DFT (LDA) gives a (11-20)-oriented surface of MgBe2As2 (space group P-3m1, trigonal) (slab thickness = 11.3 Å) (remark: doubtful: it includes the strain energy of another functional's geometry) a γ_surf of 0.89 J m⁻². MACE-MPA-0 (machine-learned potential) gives a (010)-oriented surface of CoNiGeSi (space group Pmc21, orthorhombic) (slab thickness = 11.6 Å) a γ_surf of 1.97 J m⁻².